Computed values

## (100) surface of α-PbO2-type (Pbcn) TiO2, with water at a chemical potential of -1.0 eV from a free molecule's energy at 0 K, lowest termination found
r²SCAN+rVV10 results
remark: not checked against measurements
water coverage: 3.7 H2O per nm²